{"formula": "low-k organosilicate glass (SiCOH) with a 1:3 CH3:Si ratio (Si₃₀C₁₀O₅₅H₃₀ supercell)", "case": "reaction Si-CH3 + HCl → Si-Cl + CH4 of one molecule with one Si-CH3 bond, single site chosen for a low-energy transition state: bond length 1.84 Å, Si under attack with 3 O and 1 C neighbors, departing C with 3 H and 1 Si neighbors and angles to the bond of 110°, 111° and 112°", "xc": "r2SCAN on r2SCAN+rVV10 geometries", "remark": "barely checked against measurements; the glass is a bond-switching model; probably about 0.2 eV too low, to judge by coupled cluster on molecules", "transition-state energy (relative to the free gas and the empty glass) [eV]": 1.81, "activation barrier (from the molecule's lowest state beside the bond) [eV]": 2.01}
{"formula": "amorphous indium gallium zinc oxide with an atomic ratio of In:Ga:Zn = 3:1:1", "case": "O atom (bonded to 3 In and 1 Zn at 1.90 to 2.26 Å), pristine, quenched model 2", "xc": "r2SCAN meta-GGA", "remark": "such values missed their lab check; a learned potential made the glass", "quadrupole coupling C_Q of ¹⁷O [MHz]": -1.64, "field-gradient asymmetry η": 0.41}
{"formula": "amorphous TiO₂ with 4.1 OH per 100 Å² of surface", "case": "reaction O-H* + MoCl5 → O-MoCl4* + HCl at a full inhibitor layer of 3-hexyne (bound by hexyne + H* → C6H11*; 2.7 per nm²), lateral cell area: 1.46 nm²", "xc": "rev-vdW-DF2//r2SCAN+rVV10", "remark": "not checked against measurements; from a constrained structure, not a true saddle; one patch of a glass that a learned potential made", "transition-state energy (relative to the separated reactants) [eV]": 0.14, "activation barrier (from the adsorbed state) [eV]": 0.80, "shift of the transition-state energy by the inhibitor (inhibited less uninhibited surface, each at its best site) [eV]": 0.85}
{"formula": "amorphous HfO2 with 6.7 OH per nm²", "case": "tetrakis(tert-butoxo)hafnium adsorbed on a full inhibitor layer of butanethiol (bound by BuSH + OH* → C4H9S* + H2O; 3.3 per nm²), 1.19 nm² cell", "xc": "ωB97M-V//r2SCAN+rVV10", "remark": "not checked against measurements; crowded by its periodic images; one patch of a glass that a learned potential made", "molecular adsorption energy (negative if bound) [eV]": -1.26}
{"formula": "amorphous In-Ga-Zn oxide (In:Ga:Zn = 1:1:2)", "case": "O atom (bonded to 1 In, 1 Ga and 2 Zn at 1.93 to 2.19 Å), defect-free, quenched sample 4", "xc": "LAK on r2SCAN geometries", "remark": "such values missed their lab check; a learned potential made the glass", "quadrupole coupling C_Q of ¹⁷O [MHz]": 2.11}
{"formula": "amorphous Al₂O₃ with 7.2 OH per 100 Å² of surface", "case": "MoCl5 adsorbed on a full inhibitor layer of hexanethiol (bound by HexSH + OH* → C6H13S* + H2O; 4.5 per nm²), lateral cell area: 1.11 nm²", "xc": "r2SCAN+rVV10", "remark": "not checked against measurements; one patch of a glass that a learned potential made; the adsorbed precursor has a lower state, perhaps behind a barrier; the slab has a lower form", "molecular adsorption energy (negative if bound) [eV]": -0.55}
{"formula": "chlorine-passivated silicon (001) 2×1 surface having SB steps with rebonded edge atoms", "case": "reaction Ge2H6(g) + Cl* → GeH3* + GeH3Cl(g) (exchange with a surface group; the two bonds swap partners) at a surface Si atom that is rebonded to a step, 4.73 nm² slab cell", "xc": "HSE06-D3(BJ)//r2SCAN+rVV10 with a ωB97M-V cluster correction", "remark": "not checked against measurements", "activation barrier (from the adsorbed state) [eV]": 2.32, "transition-state energy (relative to the separated reactants) [eV]": 1.92, "overall barrier (largest rise from any state to a later one, desorption included) [eV]": 2.32}
{"formula": "unsupported 2-cation-layer (111) slab cleaved from ferroelectric o-ZrO₂ (Pca21)", "case": "polar axis along c, bare slab, optimized in-plane lattice constants, areas and face labels from the as-cut cell and its polarization", "xc": "r2SCAN+rVV10", "remark": "not checked against measurements; the film left that phase as it relaxed, and what it became depends on the search", "mean bond length of O bound to 3 cations (at the polarization's positive face) [Å]": 2.15, "mean Bader charge of O bound to 3 cations (at the polarization's positive face) [e]": -1.34, "mean bond length of O bound to 4 cations (at the polarization's positive face) [Å]": 2.20, "mean Bader charge of O bound to 4 cations (at the polarization's positive face) [e]": -1.34}
{"formula": "α-quartz SiO₂", "sg": "P3₂21, no. 154", "case": "As–N complex (As_Si–N_O), charge +1, spin 1/2, about C1 symmetry, nucleus: Si with 3 O at 1.59 to 1.60 Å and 1 N at 1.76 Å, 1.76 Å from the atom with the most spin", "xc": "DD-PBE0 on HSE06 geometries", "remark": "the isotropic part lacks core polarization", "isotropic ²⁹Si hyperfine coupling a [MHz]": 34.0, "axial ²⁹Si hyperfine coupling b (A∥ = a + 2b) [MHz]": -0.15}
{"formula": "a-InGaZnO₄ with surface OH (rearranged structure) after OH → Cl exchange at 6.9 sites/nm²", "case": "reaction OH(surface) + HCl(g) → Cl(surface) + H2O(g), lateral cell area of 1.16 nm²", "xc": "rev-vdW-DF2//r2SCAN+rVV10", "remark": "not checked against measurements; a rebuilt layer, which a real surface needn't reach; one patch of a glass that a learned potential made", "mean reaction energy (from zero up to this coverage) [eV]": -0.37, "mean reaction energy (from 5.2 per nm² up to this coverage) [eV]": -0.01}
{"formula": "single gas-phase pair of neutral Fe and Hg atoms", "case": "lowest electronic state found, head-on collision, vs. center-of-mass energy", "xc": "scalar-relativistic Hartree-Fock", "remark": "not checked against measurements", "distance of closest approach (at 1000 eV) [Å]": 0.656, "distance of closest approach (at 3000 eV) [Å]": 0.477}
{"formula": "MoSi₂", "sg": "I4/mmm, no. 139", "case": "freestanding 0.59 nm thick membrane with (101) surface orientation, made, 6-atomic-layer slab, both surfaces Si-terminated, unrelaxed spacing of 0.99 Å to the subsurface Mo layer, T = 300 K, transport along [11̄1̄]", "xc": "PBEsol + non-self-consistent spin-orbit coupling on rescaled r2SCAN geometries", "remark": "not checked against measurements", "ballistic conductance per width (Fermi level shifted by -0.2 eV) [G₀/nm]": 4.91, "ballistic conductance per width (Fermi level shifted by -0.1 eV) [G₀/nm]": 4.79, "ballistic conductance per width (Fermi level shifted by +0.1 eV) [G₀/nm]": 4.52, "ballistic conductance per width (Fermi level shifted by +0.2 eV) [G₀/nm]": 4.70}
{"formula": "HfO₂ on InGaZn₄O₇ (both amorphous)", "case": "In atom (bonded to 6 O at 2.14 to 2.38 Å; 4.6 Å into the amorphous InGaZn4O7 from the interface) in a stack", "xc": "r2SCAN ΔSCF on HSE06 geometries", "remark": "atoms' shifts narrowly missed their lab check; one small model of the interface", "core-level In 3d binding-energy shift (relative to the mean line inside the amorphous InGaZn4O7) [eV]": 0.05}
{"formula": "gaseous GaI3 in the saturated vapor over solid Ga2I6", "case": "molecular solid, P21/c, 2 f.u. per primitive cell", "xc": "r2SCAN-D4//rev-vdW-DF2", "remark": "the same calculation in rev-vdW-DF2 missed its lab check on differences between like compounds; melting and decomposition are ignored", "mole fraction (at the temperature where the vapor pressure is 1 Torr)": 0.60}
{"formula": "clean Ru(0001) surface", "case": "bis(ethylcyclopentadienyl)ruthenium adsorbed on a full inhibitor layer of 3-hexyne (bound by hexyne → C6H9* + ½ H2; 3.2 per nm²), less one molecule per cell,, 1.57 nm² slab cell, gas phase at 10 Pa", "xc": "transition-state theory on rev-vdW-DF2//r2SCAN+rVV10", "remark": "not checked against measurements; with estimated vibrations", "log10 of the equilibrium fractional coverage by the intact molecule, ignoring reactions (250 °C)": -8.8}
{"formula": "O2 adsorbed on bare cubic TaN(100), distorted", "case": "coverage 0.65 per nm², intact", "xc": "r2SCAN+rVV10", "remark": "the thin slab distorts; the surface is metastable, as it has a lower form; at best metastable, as a reacted form is lower in r2SCAN+rVV10", "shortest bond from adsorbate O to surface Ta [Å]": 1.98, "largest change in O-O bond length on adsorption [Å]": 0.255}
{"formula": "Ge dangling bond (backed by two Si and one Ge) with added H near the interface of SiO2 on relaxed Si0.5Ge0.5(001)", "case": "distance from interface 1 into the Si₀.₅Ge₀.₅: 1.4 Å", "xc": "HSE06 hybrid DFT", "remark": "one site in one model", "net spin moment (charge state 0) [μB]": 0.00}
{"formula": "4H-SiC", "case": "Ti–H complex (Ti_Si–Hᵢ), polytype 4H, total charge Q = +1, local symmetry Cs", "xc": "PBEsol at r2SCAN's lattice", "bond length H-C (at the defect) [Å]": 1.107}
{"formula": "clean Mo(110) surface", "case": "MoOCl4 adsorbed on a full inhibitor layer of ethanol (bound by EtOH → C2H5O* + ½ H2; 5.9 per nm²), 1.54 nm² slab cell, gas phase at 10 Pa", "xc": "transition-state theory on rev-vdW-DF2//r2SCAN+rVV10", "remark": "not checked against measurements; the adsorbed precursor is ionized, so this holds only at about one per cell; with estimated vibrations", "log10 of the equilibrium fractional coverage by the intact molecule, ignoring reactions (400 °C)": 0.0}
{"formula": "Al(C₂H₅)₂Cl* → Al(C₂H₅)₂* + Cl* on Al/Sc-terminated Al₃Sc(111)", "xc": "optB88-vdW//rev-vdW-DF2", "remark": "this method puts whole depositions too far uphill", "reaction energy (each species adsorbed separately) [eV]": -0.02}
{"formula": "amorphous indium zinc oxide with an atomic In:Zn ratio of 1:1", "case": "O atom (bonded to 3 In and 1 Zn; 3.50 Å from the defect) at an O vacancy holding one H (charge +1; as H on metal; the missing O was bonded to 1 In and 3 Zn; nearest metals Zn at 1.9 Å, Zn at 2.0 Å, Zn at 2.1 Å, Zn at 2.7 Å and In at 3.0 Å)", "xc": "r2SCAN meta-GGA", "remark": "such values missed their lab check; a learned potential made the glass; includes a lasting rearrangement of the glass; the sign means little, as η is near 1", "quadrupole coupling C_Q of ¹⁷O [MHz]": -2.72, "field-gradient asymmetry η": 0.98}
{"formula": "the 180° domain wall on (100) in tetragonal PbTi0.500Hf0.500O3", "case": "one random arrangement of 180 sites", "xc": "r2SCAN+rVV10", "mean bond length of Pb (inside a domain) [Å]": 2.749, "mean bond length of Ti (inside a domain) [Å]": 1.996, "mean bond length of Hf (inside a domain) [Å]": 2.081, "mean bond length of Pb (at the wall) [Å]": 2.833, "mean bond length of Ti (at the wall) [Å]": 1.997, "mean bond length of Hf (at the wall) [Å]": 2.084}
{"formula": "a-Si₃N₄ with 4.3 NH₂/nm² and 4.3 NH/nm²", "case": "(cyclopentadienyl)tris(dimethylamido)hafnium adsorbed on a full inhibitor layer of 2,2,6,6-tetramethyl-3,5-heptanedione (enol) (bound by Hthd + NH2* → C11H19O2* + NH3; 1.7 per nm²), less one molecule per cell,, lateral cell area: 1.16 nm²", "xc": "optB88-vdW//r2SCAN+rVV10", "remark": "not checked against measurements; one patch of a glass that a learned potential made; the reference layer relaxed to a lower form; the slab has a lower form", "molecular adsorption energy (negative if bound) [eV]": -1.21}
{"formula": "clean Si(001)-2×1, with its top layer of Sb", "case": "reaction Sn (adatom) + Sb (top layer) → Sn (top layer) + Sb (adatom) (an adatom's exchange into the top layer), 2.36 nm² cell", "xc": "RPBE//r2SCAN+rVV10", "remark": "not checked against measurements; the path was followed in a higher electronic state", "reaction energy [eV]": 0.67}